Calculated properties

* As2Se2S in Cmc21: HSE06+D3 V/N 24.9 A^3/atom
* SrFe2O4 in Cmcm: DFT-r2SCAN largest local moment 3.73 Bohr magnetons, μ0M 0.00 T, energetic preference for ferromagnetism over the lowest-lying alternative ordering -171.2 meV per magnetic atom
* Mn3IrPd2 in P2/m: DFT-PBE largest local moment 3.55 Bohr magnetons, μ0M 0.00 T, magnitude of the spin polarization at the Fermi level 0.0 %, energetic preference for ferromagnetism over the lowest-lying alternative ordering -289 meV per magnetic atom
* thiospinel CoRh2S4, kelvin: 600: PBEsol+DMFT at 600 K, paramagnetic DMFT band gap in the paramagnetic phase 0.7 eV, largest long-lived local moment of the paramagnet along a single axis from dynamical mean-field theory 2.7 Bohr magnetons, maximum DMFT instantaneous local moment √⟨m_z²⟩ 2.79 Bohr magnetons
* Ti6RhIr in R-3: DFT-PBE net spin moment 0.00 μB per atom
* LiCuO2 in Fd-3m: r2SCAN+rVV10 mass density 5.03 g cm⁻³, crystal binding energy relative to isolated atoms 4.16 eV atom⁻¹
* EuTaO4 in C2/c: r2SCAN+rVV10 V/N 12.6 A^3/atom
* LiTaN2 in R-3m: HSEsol V/N 10.2 A^3/atom
* LiBaInAs2 in I-4m2: r2SCAN+rVV10 E_form -0.98 eV atom⁻¹
* Hg2B2O5 in C2/c: r2SCAN+rVV10 E_form -1.59 eV atom⁻¹
* TlCu7Se4 in Cm: DFT-r2SCAN net spin moment 0.00 μB per atom
* TlNiCl3 in Pm-3m: r2SCAN+U E_form -1.06 eV atom⁻¹
* PaAl3 in Pm-3m: PBEsol with the coupling to phonons Sommerfeld coefficient 15.10 mJ/(mol K²)
* MnUO4 in Cmmm: r2SCAN+U E_form -2.99 eV atom⁻¹
* MgTaO2N in Cc: DFT-HSE06 calculated VBM–CBM gap 4.16 eV
* Bi2O2S in Pnnm: rev-vdW-DF2 mass density 8.95 g cm⁻³, E_compound − E_competing phases -36 meV/atom
* AgPb2ReO6 in P-1: DFT-r2SCAN net spin moment 0.00 μB per atom
* LuScPd in Pnma: DFT-r2SCAN calculated VBM–CBM gap 0.00 eV
* FrAlHBr3 in P21/c: HSE06+D3 E_form -1.27 eV atom⁻¹
* Na2CaMgF6 in R3: r2SCAN0 E_form -3.65 eV atom⁻¹
* O3-type NaFeO2: DFT-HSE06 lowering of the HSE06 energy gap when all spins are set parallel 0.11 eV, FM-state bandgap (HSE06) 2.78 eV
* Be4CoS5 in I-4: DFT-r2SCAN V/N 15.2 A^3/atom
* Co5Se6 in R-3, double counting: fixed, kelvin: 600: PBEsol+DMFT at 600 K with a fixed double counting magnetic-ion contribution to the states at the poorer edge of the DMFT gap (0 if there is no gap or a wide band sets it) 0.0 %
* NaScCoH5 in P4/nmm: DFT-HSE06 calculated min. direct gap 1.26 eV
* Fe6CN in P312: DFT-r2SCAN largest local moment 2.35 Bohr magnetons, μ0M 2.05 T, magnitude of the spin polarization at the Fermi level 27 %, energetic preference for ferromagnetism over the lowest-lying alternative ordering 14 meV per magnetic atom
* CsMo3O8 in P-3m1: DFT-HSE06 E_form -2.02 eV atom⁻¹
* K2Cu2HfSe4 in C2/m: DFT-r2SCAN V/N 23.2 A^3/atom
* Li2AgF4 in I4/mmm: DFT-r2SCAN E_form -2.28 eV atom⁻¹
* Na6Li6Mg in P6/mmm: DFT-r2SCAN V/N 28.7 A^3/atom
* MnBr2 in Pn-3m: r2SCAN+U+rVV10 net spin moment 0.00 μB per atom
* HfFeSi in Pnma: DFT-r2SCAN V/N 14.9 A^3/atom
* CsLuO2 in P4/nmm: DFT-HSE06 calculated min. direct gap 4.38 eV